Computed values

HSE06 hybrid DFT run on ordered In0.125Al0.875N in Cm, #8, substitutional B on the N site, atomically ordered alloy, substitution at the 2a Wyckoff site, 4 neighbouring Al atoms, average site–Al distance 1.94 Å finished: nearest-neighbour B–N distance, charge state +6 = 1.46 Å, B off-site displacement, q = +6 = 2.28 Å